With r2SCAN on HSE06 geometries, we obtain for a beryllium substitutional on silicon neighboring a sulfur substitutional on carbon (Be_Si–S_C) in 4H-carborundum (4H polytype, charge +1, spin 1/2, on the hexagonal site of Si and the quasi-cubic site of C, about C1 symmetry, nucleus: C with 3 Si at 1.87 Å and 1 Be at 2.08 Å, with the most spin) (remark: in a test radical the isotropic part was over 25% off the all-electron value) a carbon-13 contact hyperfine coupling of 63.4 MHz and a ¹³C anisotropic hyperfine parameter b (A∥ = a + 2b) of 38.3 MHz.

With DD-PBE0 on HSE06 geometries, we obtain for Ag on C's site in C (Fd-3m) (charge +2, spin 1/2, about C3v symmetry, nucleus: C with 3 C at 1.47 to 1.50 Å and 1 Ag at 1.90 Å, 3.16 Å from the atom with the most spin, mean of 3 alike) a carbon-13 contact hyperfine coupling of 3.35 MHz, a ¹³C anisotropic hyperfine parameter b (A∥ = a + 2b) of 4.54 MHz and a Voronoi spin population of the atom of 0.033 electrons.